r2SCAN meta-GGA predicts that Sc6SiAs2Te3 in C2/m has a mean Bader charge on scandium atoms of 1.61 e, a mean Bader charge on silicon atoms of -2.02 e, a mean Bader charge on arsenic atoms of -1.84 e and a mean Bader charge on tellurium atoms of -1.32 e.

r2SCAN meta-GGA gives CrNi7As2Te2 in I4/mmm a mean Bader charge on chromium atoms of 0.85 e, a mean Bader charge on nickel atoms of -0.08 e, a mean Bader charge on arsenic atoms of -0.14 e and a mean Bader charge on tellurium atoms of 0.00 e.

r2SCAN meta-GGA gives YPd9Bi2 in P4/mmm a mean Bader charge on yttrium atoms of 1.75 e, a mean Bader charge on palladium atoms of -0.34 e and a mean Bader charge on bismuth atoms of 0.67 e.

r2SCAN+U gives Fr2CuCr4O14·2H2O in P-1 a mean Bader charge on francium atoms of 0.95 e, a mean Bader charge on copper atoms of 1.36 e, a mean Bader charge on chromium atoms of 2.19 e, a mean Bader charge on oxygen atoms of -0.91 e and a mean Bader charge on hydrogen atoms of 0.65 e.